Computed values

Formula; Space group; Functional; Remark; Shortest distance from Ba to its first shell of neighbours [Å]
tetragonal BaO2; I4/mmm; r²SCAN; doubtful; 2.683